When monoclinic NiCo5La12 in C2/m, no. 12 is calculated with r2SCAN+rVV10, the average Bader volume of La is 32.7 Å^3, the average Bader volume of Co is 24.6 Å^3 and the average Bader volume of Ni is 25.9 Å^3.

When tetragonal Pa2RbBr11 in I4/mcm, no. 140 is calculated with r2SCAN+rVV10, the average Bader volume of Rb is 30.2 Å^3, the average Bader volume of Pa is 19.1 Å^3 and the average Bader volume of Br is 40.3 Å^3.